Computed values

tetragonal ScTi2BiO6 (I4mm) | r2SCAN | near-Fermi-level density of states (DOS, window half-width ≈ 0.2 eV) 0.175 states/eV per atom | spin polarisation in the vicinity of the Fermi level 80.61 % | largest on-site spin moment 0.777 Bohr magnetons